{"compound": "Zr₂Ta₂CuC₃", "space_group": "P6₃/mmc, No. 194", "method": "DFT (r2SCAN)", "magnetic moment per atom [μ_B/atom]": 0.00}
{"compound": "Sb₂SiS₅", "space_group": "C2, No. 5", "method": "r2SCAN+rVV10", "magnetic moment per atom [μ_B/atom]": 0.00}
{"compound": "Ti₂CrMn₂C₂", "space_group": "I4/mmm, No. 139", "method": "DFT-PBEsol", "magnetic moment per atom [μ_B/atom]": 0.32}
{"compound": "Ti6CN2", "space_group": "P42/mnm", "method": "DFT (r2SCAN)", "magnetic moment per atom [μ_B/atom]": 0.00}
{"compound": "ZrRh₄Ir", "space_group": "P4/mmm, No. 123", "method": "DFT (r2SCAN)", "magnetic moment per atom [μ_B/atom]": 0.00}
{"compound": "CoGe₇", "space_group": "P1̄, No. 2", "method": "DFT (r2SCAN)", "magnetic moment per atom [μ_B/atom]": 0.00}
{"compound": "HfMo₂O₅", "space_group": "Cc, No. 9", "method": "DFT (r2SCAN)", "magnetic moment per atom [μ_B/atom]": 0.00}
{"compound": "SiSe₃", "space_group": "Cc, No. 9", "method": "r2SCAN+rVV10", "magnetic moment per atom [μ_B/atom]": 0.00}
{"compound": "Zr4Mo3Mn5", "space_group": "P-6m2", "method": "DFT (r2SCAN)", "magnetic moment per atom [μ_B/atom]": 0.00}
{"compound": "LaGa₂P₃", "space_group": "Pmc2₁, No. 26", "method": "r2SCAN+rVV10", "magnetic moment per atom [μ_B/atom]": 0.00}
{"compound": "TiSi₂O₅", "space_group": "P1̄, No. 2", "method": "DFT (r2SCAN)", "magnetic moment per atom [μ_B/atom]": 0.00}
{"compound": "Cs₆CdBr₆Cl₂", "space_group": "Fm3̄m, No. 225", "method": "r2SCAN+rVV10", "magnetic moment per atom [μ_B/atom]": 0.00}
{"compound": "CaIn₂", "space_group": "Imma, No. 74", "method": "DFT (r2SCAN)", "magnetic moment per atom [μ_B/atom]": 0.00}
{"compound": "Sc₅MgSi", "space_group": "P1̄, No. 2", "method": "DFT (r2SCAN)", "remark": "the magnetic order is undecided", "magnetic moment per atom [μ_B/atom]": 0.00}
{"compound": "InMo₃N₅", "space_group": "Pmm2, No. 25", "method": "DFT (r2SCAN)", "magnetic moment per atom [μ_B/atom]": 0.01}
{"compound": "Rh4As3", "space_group": "Pnma", "method": "DFT (r2SCAN)", "magnetic moment per atom [μ_B/atom]": 0.00}